Calculated properties

Experimentally, Si (Fd-3m) has a band gap of 1.1 eV (crystalline). At the HSE06 level, diamond cubic silicon in Fd-3m shows a calculated band gap E_g of 1.20 eV. According to r2SCAN, ordered Ga0.5Al0.5P0.5As0.5 in P3m1 has a unit-cell edge length a of 3.925 Å and a unit cell dimension c of 6.469 Å. As measured, GaP (zincblende, F-43m) has an electron affinity of 3.8 eV (298 K). According to PBE+D3(BJ), the (10-10) surface of wurtzite GaP in P63mc (10.1 Å film) has an E_vac − E_CBM of 3.79 eV. At the PBEsol level, the (11-20) surface plane of AgLi3PCl in R3m (3.5 Å thick) shows an average nearest-neighbor distance of 2.349 Å, a slab thickness d between the centres of the outermost atoms of 2.721 Å and a shortest interatomic distance of 2.288 Å. At the r2SCAN level, a neutral Nb-on-Ta antisite in VTaNbC3 in P-1 (24-atom cell, from the pure elements) (remark: doubtful: it includes the strain energy of another functional's geometry) shows a formation enthalpy of 0.10 eV. At the PBEsol level, the (100) surface plane of AlCuAg in Imm2 (6.0 Å thick) shows a work function of 4.01 eV. According to PBE, aluminum on the tin site in ordered MgSn0.5Si0.5N2 in C2 (site fraction 1/4) has a net spin magnetisation per cell of 0.999 μ_B and a largest local spin magnetic moment μ_spin of 0.133 μ_B. At the HSE06 level, SnSb2Se2Te2 in R3m shows a calculated smallest direct gap of 0.236 eV. According to r2SCAN, the (001) surface of rock-salt AlAs in Fm-3m (13.1 Å film) has an E_surf of 0.48 J/m^2. At the HSE06@PBE level, the (10-11) surface plane of T2-Al2MgC2 in P-3m1 (5.2 Å thick) shows a calculated smallest direct gap of 2.273 eV. At the r²SCAN+rVV10 level, the neutral phosphorus vacancy in CuAu-ordered In0.5Ga0.5P in P-4m2 (cell size N_atoms = 32) shows a largest local spin magnetic moment μ_spin of 0.078 μ_B. At the LDA level, ordered Sn0.2Si0.8C in Cm shows a unit-cell edge length a of 10.46 Å, a unit-cell parameter b of 3.149 Å and a unit cell dimension c of 7.736 Å. According to SCAN, a neutral silicon antisite on the nickel site in L21 MnNi2Si (cell size N_atoms = 32) has a DOS near E_F (about ±0.4 eV) of 0.523 states/eV per atom, a spin polarization near the Fermi level of -27.84 %, a net spin magnetisation per cell of 32.16 μ_B and a largest local spin magnetic moment μ_spin of 3.637 μ_B. According to PBE, the (10-10) surface plane of ordered Mg0.5Zn0.5O in R-3m (3.5 Å thick) has an IP of 5.50 eV. At the PET-OMAD-S (machine-learned potential) level, a neutral Pt vacancy (site 2 of 3) in IrPt3Al6 in P3m1 (30-atom cell, from the pure elements) shows a formation enthalpy of 3.00 eV. At the PBE+D3(BJ) level, a sheet of Pt3Se4Te2 in P3m1 (2 layers) shows an average nearest-neighbor distance of 2.581 Å, a thickness t measured between outermost atomic centres of 27.24 Å and an average spacing between adjacent layers of 14.69 Å. At the PET-OMAD-S+D3(BJ) (machine-learned potential) level, an atomically thin sheet of ScSbSe2Te in R3m (2 layers thick) shows a cleavage energy E_cl of 0.98 J/m^2. According to PBE+D3(BJ), ZrTi2SSe5 in P3m1 has a DOS near E_F (about ±0.4 eV) of 0.270 states/eV per atom. According to LDA, the (010) surface of Zr2NiP in P21/m (5.5 Å film) has a DOS near E_F (about ±0.2 eV) of 1.171 states/eV per atom. At the PBE level, the (010) surface plane of Pt2Nb in Immm (9.9 Å thick) shows a work function of 4.65 eV. According to PBEsol, the neutral nitrogen vacancy (next to 2 Hf, 1 Nb and 3 Ti) in NbTi2HfN4 in P-1 (32-atom supercell, elemental reference states) has a formation enthalpy of 2.84 eV. According to PBE, the (11-20) surface of TaNbC2 in P-6m2 (5.6 Å film) has a work function of 4.03 eV. According to PBEsol, the (111) surface plane of NaTl-type CdLi in Fd-3m (7.6 Å thick) has a work function of 4.13 eV. According to PBEsol, the (001) surface plane of stranskiite (Zn2CuAs2O8) (6.3 Å thick) has a largest local spin magnetic moment μ_spin of 0.595 μ_B. According to PBEsol, the (101) surface plane of PtS-type platinum(II) oxide (8.0 Å thick) has a work function of 5.59 eV. At the rVV10 level, ordered ThSe1.5S1.5 in Pm shows a hole effective mass (harmonic mean over directions) of 1.250 m0, a modulus of rigidity (Hill average) of 15.70 GPa, an E_Hill of 40.85 GPa, a maximum zone-centre vibrational frequency of the computational cell of 364.8 cm⁻¹, a formation energy referenced to the P21/m phases of ThSe3 and ThS3 of 11.76 meV atom⁻¹ and a Poisson's ratio (Voigt–Reuss–Hill average) of 0.301. At the LDA level, the (11-20) surface plane of ZrSiC2 in P3m1 (6.6 Å thick) (remark: doubtful: it includes the strain energy of another functional's geometry) shows an E_surf of 1.56 J/m^2. At the RPBE level, the (100) surface plane of SnGeSi in Ima2 (6.2-Å-thick slab passivated with hydrogen) shows an IP of 4.58 eV. According to PBEsol, the (11-20) surface plane of ordered GeS0.2Se0.4Te0.4 in R3m (8.0 Å thick) has an IP of 4.70 eV. According to r2SCAN, gallium on the aluminum site (next to 6 Al, 6 Ni and 1 Pt) in Al4Ni3Pt in R3 (25% Ga doping) (remark: doubtful) has a DOS near E_F (about ±0.4 eV) of 0.251 states/eV per atom. At the PBEsol level, the (100) surface of CoNiCu in Imm2 (3.7 Å film) shows a DOS near E_F (about ±0.2 eV) of 1.328 states/eV per atom, a spin polarization near the Fermi level of -75.54 % and a largest local spin magnetic moment μ_spin of 1.903 μ_B. According to HSE06@PBE, a sheet of Bi4S3Se3 in C2/m (2 layers) has a calculated smallest direct gap of 0.972 eV.